At the r²SCAN level, tetragonal Na2Al(OH)4Cl (#129) shows a mean atomic volume of 12 Å3/atom. At the r²SCAN level, Ba2Sn3O8 (C2/m) (at 300 K) shows a median mean free path of heat-carrying phonons of 62 nm, a median group velocity of heat-carrying phonons of 2.6 km s⁻¹ and a κ-weighted median phonon relaxation time of 20 ps. At the r²SCAN+U level, Mg14CoVO16 (P4/mmm) shows a square root of the per-axis mean-square displacement (MSD) of Mg at 298 K of 0.063 Å, a square root of the per-axis mean-square displacement (MSD) of Co at 298 K of 0.060 Å, a square root of the per-axis mean-square displacement (MSD) of V at 298 K of 0.053 Å and a square root of the per-axis mean-square displacement (MSD) of O at 298 K of 0.063 Å. According to r²SCAN with spin–orbit coupling, electron transport in monoclinic BiAsSe3 (#11) (remark: The undoped crystal's own electrons and holes change the coefficient by 10 μV/K or more up to 10¹⁹ per cm³ at 600 K and up to 10²⁰ at 900 K, and the second set's often at heavier doping and lower temperature too. Those values hang on the gap, and on giving electrons and holes the same relaxation time. r2SCAN usually makes a gap too narrow. HSE06 gives these bands a gap of 0.67 eV) has a peak relaxation-time-normalized power factor at 300 K of 4.5 ×10¹⁰ W/(m K² s), a peak relaxation-time-normalized power factor at 600 K of 14 ×10¹⁰ W/(m K² s) and a peak relaxation-time-normalized power factor at 900 K of 26 ×10¹⁰ W/(m K² s).